formula; symmetry; case; theory; remark; result
cubic Y2O3; Ia-3; interstitial Zn; r2SCAN with HSE06 band edges; "a lower state may be missing; a charge may not be stable; the host's gap may be too narrow"; "(-1/0) level relative to the valence band maximum 4.92 eV; (-1/0) level's depth below the conduction band minimum 0.73 eV"
hydroxylated α-cristobalite SiO2(101) (single silanols, 4.9 OH/nm²); -; Mg atom (bonded to 10 C, and to O of the surface) of intact adsorbed Mg(EtCp)2, adsorbed at an areal density of 0.61/nm²; r2SCAN ΔSCF on r2SCAN+rVV10 geometries; not checked against measurements; "core-level Mg 2p3/2 binding-energy shift (relative to Mg bonded to 10 C in gaseous Mg(EtCp)2) -0.29 eV; initial-state part of the Mg 2p3/2 shift (relative to Mg bonded to 10 C in gaseous Mg(EtCp)2) 0.16 eV; final-state (screening) part of the Mg 2p3/2 shift (relative to Mg bonded to 10 C in gaseous Mg(EtCp)2) -0.45 eV"
aqueous conversion of [NbO(O2)(OH)(H2O)3] (distorted pentagonal bipyramidal, singlet, ligand bound by 2 O) to [Nb(O2)(OH)3(H2O)] (trigonal prismatic, singlet, ligand bound by 2 O); -; "balanced by liquid water; ligand, in any protonation state: peroxide"; PBE0-D3(BJ)/SMD//B3LYP-D4 with no outer waters; not checked against measurements; standard Gibbs energy change at 25 °C -14.9 kJ/mol
bare W(110); -; "reaction HfCl4 → HfCl3* + Cl* at a full inhibitor layer of diethyl sulfide (bound by Et2S → C2H5S* + C2H5*; 2.7 per nm²), 1.48 nm² cell"; rev-vdW-DF2//r2SCAN+rVV10; not checked against measurements; reaction energy before product desorption, relative to the separated reactants -0.71 eV